First-principles data

revPBE+D3(BJ) gives Cu3Au-type AuAg3 a D(E) averaged from about 0.2 eV below to about 0.2 eV above EF of 0.304 states/eV per atom.
BLYP gives tetragonal PtGe3Se3Te (P4/mmm, tetragonal) (+2% uniaxial deformation along [110]) (remark: doubtful) a D(E) averaged from about 0.2 eV below to about 0.2 eV above EF of 0.226 states/eV per atom.
revPBE gives hexagonal LiMg4As3 (P-6m2, hexagonal) (remark: doubtful) a D(E) averaged from about 0.2 eV below to about 0.2 eV above EF of 0.043 states/eV per atom.
PBE gives Li3Ge (Fm-3m) a D(E) averaged from about 0.2 eV below to about 0.2 eV above EF of 0.335 states/eV per atom, an average Fermi velocity of 7.492 10⁵ m/s, a VRH shear modulus G of 23.33 GPa, a Hill Young's modulus EH of 56.62 GPa, a single-crystal elastic constant C11 of 45.05 GPa and a single-crystal elastic constant C12 of 26.88 GPa.
r2SCAN gives FeSi-type PtAl (at 2 GPa) (remark: doubtful) a D(E) averaged from about 0.2 eV below to about 0.2 eV above EF of 0.153 states/eV per atom.
PBEsol predicts that TiTaC2 (R-3m) has a D(E) averaged from about 0.2 eV below to about 0.2 eV above EF of 0.292 states/eV per atom and an average Fermi velocity of 6.745 10⁵ m/s.
PBE+D3(BJ) gives ZrSeTe (R3m) (on the lattice of MoSeTe) a D(E) averaged from about 0.2 eV below to about 0.2 eV above EF of 0.847 states/eV per atom and an average Fermi velocity of 3.236 10⁵ m/s.
PBEsol gives Hf4Zr3Sn (Pmm2) (-1% uniaxial strain along [010]) a D(E) averaged from about 0.2 eV below to about 0.2 eV above EF of 0.890 states/eV per atom, an E_strained − E_unstrained of 0.844 meV/atom and a σ (uniaxial, tension positive) of -1.501 GPa.
r2SCAN gives monoclinic Ni3Al4 (C2/m, monoclinic) a D(E) averaged from about 0.2 eV below to about 0.2 eV above EF of 0.242 states/eV per atom.
r2SCAN gives rhombohedral In5Sn (R32, rhombohedral) a D(E) averaged from about 0.2 eV below to about 0.2 eV above EF of 0.441 states/eV per atom.
r2SCAN+SOC predicts that hexagonal Pt6Ge2Si (P-6, hexagonal) has a D(E) averaged from about 0.2 eV below to about 0.2 eV above EF of 0.202 states/eV per atom.
revTPSS gives gamma-TiCu (P4/nmm) (-1.5% uniaxial strain along [110]) a D(E) averaged from about 0.2 eV below to about 0.2 eV above EF of 0.613 states/eV per atom and an average Fermi velocity of 3.862 10⁵ m/s.
PBEsol gives monoclinic NiAl7 (C2/m, monoclinic) (biaxially strained by -0.75% in the (001) plane) (remark: doubtful: the k-mesh, or the interpolation on it, may be too coarse) a D(E) averaged from about 0.2 eV below to about 0.2 eV above EF of 0.403 states/eV per atom.
r2SCAN predicts that tetragonal ThGeSe (I4/mmm, tetragonal) (-1.2% uniaxial deformation along [100]) has a D(E) averaged from about 0.2 eV below to about 0.2 eV above EF of 0.147 states/eV per atom, an E_strained − E_unstrained of 1.519 meV/atom and a σ (uniaxial, tension positive) of -1.647 GPa.
r2SCAN+D3(BJ)-ATM predicts that tetragonal Cu3Ag3Sn2 (P4mm, tetragonal) (biaxially strained by -4.5% in the (001) plane, cell otherwise fixed) has a D(E) averaged from about 0.2 eV below to about 0.2 eV above EF of 0.254 states/eV per atom.
PBE gives cubic Gd3SnC (Pm-3m, cubic) (in the unit cell of Gd3AlC) (remark: doubtful) a D(E) averaged from about 0.2 eV below to about 0.2 eV above EF of 0.532 states/eV per atom and a spin polarisation near the Fermi level of -10.79 %.
r2SCAN predicts that La2AgInSb4 (P-4m2) has a D(E) averaged from about 0.2 eV below to about 0.2 eV above EF of 0.360 states/eV per atom.
PBEsol predicts that Ga3AlBi4 (R3m) has a D(E) averaged from about 0.2 eV below to about 0.2 eV above EF of 0.077 states/eV per atom.
MS2 gives CuTe (P63/mmc) a D(E) averaged from about 0.2 eV below to about 0.2 eV above EF of 0.465 states/eV per atom and an average Fermi velocity of 7.782 10⁵ m/s.
LDA gives trigonal VSnSSe3 (P3m1, trigonal) a D(E) averaged from about 0.2 eV below to about 0.2 eV above EF of 0.391 states/eV per atom, a spin polarisation near the Fermi level of 49.01 % and a largest on-site spin moment of 1.060 μ_B.
r2SCAN predicts that a nanosheet of Ge2PbC3 has a D(E) averaged from about 0.2 eV below to about 0.2 eV above EF of 0.158 states/eV per atom.
PBE gives rhombohedral silver gallium telluride (R3m, rhombohedral) (in the unit cell of AgAlTe2) a D(E) averaged from about 0.2 eV below to about 0.2 eV above EF of 0.266 states/eV per atom and an average Fermi velocity of 3.270 10⁵ m/s.
PBEsol predicts that orthorhombic ordered Hf0.25Ti0.75Si (Pmmm, orthorhombic) has a D(E) averaged from about 0.2 eV below to about 0.2 eV above EF of 0.512 states/eV per atom.
PBE gives MnCoPdNi (Pmmm) (-2% biaxial strain in the (100) plane) a D(E) averaged from about 0.2 eV below to about 0.2 eV above EF of 1.053 states/eV per atom, an average Fermi velocity of 2.685 10⁵ m/s, a spin polarisation near the Fermi level of -43.10 %, a largest on-site spin moment of 3.355 μ_B, an E_strained − E_unstrained of 6.563 meV/atom and an average in-plane normal stress (+ tensile, − compressive) of -4.033 GPa.